GGA-PBE gives orthorhombic chromium niobate (space group Cmmm, #65) (FM state) a ΔE_f of -2.3 eV per atom.
SevenNet-l3i5 (machine-learned potential) predicts that orthorhombic ZnSnN2 (space group Pna21) has a ΔE_f of 0.0 eV per atom.
GGA-PBE gives trigonal ordered Cd₀.₅Zn₀.₅O (space group P3m1, #156) a ΔE_f of -1.2 eV per atom.
DFT-LDA predicts that half-Heusler TiNiSn (space group F-43m) has a ΔE_f of -0.6 eV per atom.
GGA-PBE gives tetragonal Ni₄Hf₄Ge₇ (space group I4/mmm, #139) a ΔE_f of -0.5 eV per atom.
r2SCAN meta-GGA gives Sc4YBN6 (space group P3m1) a ΔE_f of -1.5 eV per atom.
PBE+U predicts that rhombohedral Ho₄GdGa₉Al₆ (space group R-3m, #166) has a ΔE_f of -0.5 eV per atom.
DFT-LDA predicts that tetragonal CsMgBi (space group P4/nmm, #129) has a ΔE_f of -0.6 eV per atom.
GGA-PBEsol gives Pb2AlNbO6 (space group P4/mmm) a ΔE_f of -2.2 eV per atom.
optB86b-vdW predicts that cubic AuGaAl (space group F-43m, #216) has a ΔE_f of -0.3 eV per atom.
SevenNet-0 (machine-learned potential) gives monoclinic NiTi₂S₂Se₂ (space group C2/m, #12) a ΔE_f of -1.1 eV per atom.
MACE-MPA-0 (machine-learned potential) predicts that La3ScO6 (space group P3m1) has a ΔE_f of -3.5 eV per atom.
MACE-MPA-0 (machine-learned potential) gives BaSrInBiSe6 (space group F-43m) a ΔE_f of -0.7 eV per atom.
PBE+D3(BJ) gives monoclinic TaZrSe₄ (space group P2/m, #10) a ΔE_f of -1.0 eV per atom.
GGA-PBEsol predicts that tetragonal SrCaBi (space group I4/mmm, #139) has a ΔE_f of -0.7 eV per atom.
optB88-vdW predicts that WSTe (space group R3m) has a ΔE_f of -0.3 eV per atom.
WC predicts that SrAu2As2 (space group P4/nmm) (remark: doubtful: it includes the strain energy of another functional's geometry) has a ΔE_f of -0.5 eV per atom.
DFT-LDA predicts that cubic Ca2Sn (space group Fm-3m) has a ΔE_f of -0.7 eV per atom.
GGA-PBE predicts that rhombohedral Cu₂InAlO₄ (space group R-3m, #166) (remark: doubtful: it includes the strain energy of another functional's geometry) has a ΔE_f of -1.5 eV per atom.
AM05 gives an isolated sheet of HfTiZr₂Te₈ a ΔE_f of -0.8 eV per atom.
WC predicts that hexagonal BiNbC₂ (space group P6₃mc, #186) (remark: doubtful: it includes the strain energy of another functional's geometry) has a ΔE_f of 0.8 eV per atom.
r2SCAN meta-GGA gives Ta3Nb3Sb2 (space group Pmm2) (remark: doubtful: it includes the strain energy of another functional's geometry) a ΔE_f of -0.3 eV per atom.
GGA-PBE gives monoclinic ZnHg₅S₆ (space group Pm, #6) a ΔE_f of -0.2 eV per atom.
r2SCAN meta-GGA gives rhombohedral AgZn₃SbO₆ (space group R-3c, #167) (remark: doubtful: it includes the strain energy of another functional's geometry) a ΔE_f of -1.3 eV per atom.